According to r2SCAN on HSE06 geometries, a chromium-for-zirconium substitution in monoclinic zirconia (charge -2, spin 2, about C1 symmetry, nucleus: Zr with 7 O at 2.05 to 2.32 Å, 3.52 Å from the atom with the most spin) (remark: hardly checked against measurements for such a metal; the isotropic part is numerically unsure by about 3 MHz; the isotropic part lacks core polarization; in a test radical the isotropic part was over 25% off the all-electron value) has a ⁹¹Zr Fermi contact term A_iso of -0.70 MHz.
According to PBEsol on HSE06 geometries, a complex of a tungsten-for-hafnium substitution and a gallium-for-hafnium substitution in ordered Hf0.5Zr0.5O2 (Pc) (polar orthorhombic phase, Hf and Zr in alternate (001) planes, charge -1, spin 1, about C1 symmetry, nucleus: Zr with 7 O at 2.02 to 2.31 Å, 3.41 Å from the atom with the most spin) (remark: hardly checked against measurements for such a metal; the isotropic part is numerically unsure by about 3 MHz; the isotropic part lacks core polarization) has a ⁹¹Zr Fermi contact term A_iso of -6.27 MHz.